Compound & Space group & System & Functional & Remark & Result \\
\hline
bare wurtzite ZnO(10-10) & - & ordered monolayer of the thiol C12H10S (R-SH → RS* + H*, R = biphenyl-4-yl, H* on a surface anion), 3.98 molecules per nm², 2 per cell & r²SCAN+rVV10 on rev-vdW-DF2 geometries & this kind of calculation missed its lab check; such changes were mostly too negative & change in work function after coating, taken as the vacuum-level step with band bending neglected -0.45 eV \\
gaseous Sc(NMe2)2(OH) & - & name: bis(dimethylamido)(hydroxo)scandium & binary-encounter-Bethe (BEB) theory on G0W0 levels//ωB97X-D3(BJ) & not checked against measurements & maximum total ionisation cross section by electron impact 24.1 Å²; incident electron energy at maximum ionization cross section 74 eV \\
GaInZnO4 & R3m & substitutional Ce impurity at the In site, ordered host, defect in charge state +1 & HSE06 (partly with r²SCAN force constants) + T-matrix & not checked against measurements; the defect's scattering is probably a little low; a charged defect's resonance can depend on the cell's size; the real, disordered material conducts heat much less well & lowest phonon resonance frequency (sharp or broad resonance) in the scattering phase shifts 2.3 THz \\
alpha-Al2O3 & - & Hf–Y defect pair (Hf_Al–Y_Al), energetically preferred configuration in each charge state & DD-r²SCAN & not checked against measurements & lowest principal elastic dipole moment at charge -1 and EF = Ev (positive sign: defect expands the lattice) 38.4 eV; elastic dipole tensor, middle principal component, q = -1, EF at VBM, positive if the defect expands the lattice 49.0 eV; largest principal value of the elastic dipole tensor in charge state -1 with the Fermi level at the VBM (positive for lattice expansion) 60.7 eV \\